Calculated properties

In2O3 in the amorphous state, H atom (neighbours In at 1.86 Å (which has 5 O), In at 1.93 Å (5 O); nearest O at 2.47 and 2.51 Å) at an O vacancy with one H 3.3 Å away (charge 0; as H on metal; the missing O was bonded to 3 In; the metals nearest to the vacant site are In at 1.6 Å, In at 2.1 Å, In at 2.4 Å, In at 3.1 Å and In at 3.8 Å)
functional: LAK on r2SCAN geometries
remark: not checked against measurements; a learned potential made the glass; this form is never the stable one in HSE06
isotropic hyperfine coupling a_iso(¹H): 9.7 MHz
A_min(¹H) (hyperfine principal value of smallest magnitude): 8.7 MHz
¹H A-tensor principal value (middle by absolute value): 9.0 MHz
principal hyperfine parameter Aii of ¹H (largest in magnitude): 11.4 MHz

amorphous InGaZnO4 with a low mass density of 5.53 g cm⁻³, H atom (neighbours Ga at 1.66 Å (which has 3 O), In at 2.17 Å (3 O), In at 2.34 Å (5 O); nearest O at 2.54 and 2.73 Å) at an O vacancy holding one H (charge 0; as H on metal; the missing O was bonded to 2 In, 1 Ga and 1 Zn; nearest metals Ga at 1.8 Å, In at 2.0 Å, In at 2.5 Å, Zn at 2.6 Å and In at 3.2 Å)
functional: LAK on r2SCAN geometries
remark: not checked against measurements; a learned potential made the glass; this form is never the stable one in HSE06
isotropic hyperfine coupling a_iso(¹H): 90 MHz
A_min(¹H) (hyperfine principal value of smallest magnitude): 83.0 MHz
¹H A-tensor principal value (middle by absolute value): 85.0 MHz
principal hyperfine parameter Aii of ¹H (largest in magnitude): 102 MHz

amorphous Ga-Zn-O with Ga:Zn = 5:1, H atom (neighbours Zn at 1.74 Å (which has 4 O), Ga at 2.03 Å (3 O); nearest O at 2.48 and 2.61 Å; H at 1.82 Å) with the most spin in its sphere at an O vacancy holding two H (charge +1; as two H on metals; the missing O was bonded to 2 Ga and 1 Zn; nearest metals Ga at 1.8 Å, Ga at 2.2 Å, Zn at 2.3 Å, Ga at 2.9 Å and Ga at 3.2 Å)
functional: r2SCAN
remark: a learned potential made the glass; the structure isn't a minimum in HSE06; this form is never the stable one in HSE06
isotropic hyperfine coupling a_iso(¹H): 953 MHz
A_min(¹H) (hyperfine principal value of smallest magnitude): 949 MHz
¹H A-tensor principal value (middle by absolute value): 953 MHz
principal hyperfine parameter Aii of ¹H (largest in magnitude): 956 MHz

amorphous In-Ga-Zn oxide (In:Ga:Zn = 3:2:1), H atom (neighbours Ga at 1.57 Å (which has 3 O), Zn at 1.93 Å (4 O); nearest O at 2.43 and 2.63 Å) at an O vacancy with one H 3.4 Å away (charge 0; as H on metal; the missing O was bonded to 1 Ga and 3 Zn; the metals nearest to the vacant site are Zn at 1.7 Å, Ga at 1.8 Å, Zn at 2.0 Å, In at 3.2 Å and Ga at 3.5 Å)
functional: LAK on r2SCAN geometries
remark: not checked against measurements; a learned potential made the glass; this form is never the stable one in HSE06
isotropic hyperfine coupling a_iso(¹H): 3.5 MHz
A_min(¹H) (hyperfine principal value of smallest magnitude): 2.4 MHz
¹H A-tensor principal value (middle by absolute value): 2.6 MHz
principal hyperfine parameter Aii of ¹H (largest in magnitude): 5.6 MHz